First-principles data

[r²SCAN-D4//ωB97X-D3(BJ)] gas-phase ion-pair formation e⁻ + TiCl3(dmp) → TiCl2(dmp)⁺ + Cl⁻ + e⁻, dmp: 3-dimethylaminopropyl (remark: not checked against measurements): thermochemical threshold at 0 K = 6.57 eV